Within detailed balance with unit sticking on RPBE//rev-vdW-DF2, CH₃C(CH₃)O/Mo(110) (remark: the same calculation in rev-vdW-DF2 missed its lab check on binding energies) is found to have a desorption rate constant at 200 °C, log10(k/s⁻¹) of 11.2, a desorption rate constant at 300 °C, log10(k/s⁻¹) of 12.4 and a desorption rate constant at 400 °C, log10(k/s⁻¹) of 13.2.
Within detailed balance with unit sticking on r²SCAN+rVV10//rev-vdW-DF2, SiHF₃/t-MoSi₂(112) (Si-terminated) (remark: the same calculation in rev-vdW-DF2 missed its lab check on binding energies) is found to have a desorption rate constant at 200 °C, log10(k/s⁻¹) of 12.8, a desorption rate constant at 300 °C, log10(k/s⁻¹) of 13.1 and a desorption rate constant at 400 °C, log10(k/s⁻¹) of 13.3.
Within detailed balance with unit sticking on r²SCAN+rVV10//rev-vdW-DF2, Ru(dmbd)(CO)3 adsorbed on Ru(0001) (dmbd: 2,3-dimethylbutadiene) (remark: the same calculation in rev-vdW-DF2 missed its lab check on binding energies; a ligand is bound by another atom than usual; some starts fell apart, so it may be short-lived) is found to have a desorption rate constant at 200 °C, log10(k/s⁻¹) of -26.7, a desorption rate constant at 300 °C, log10(k/s⁻¹) of -18.5 and a desorption rate constant at 400 °C, log10(k/s⁻¹) of -12.8.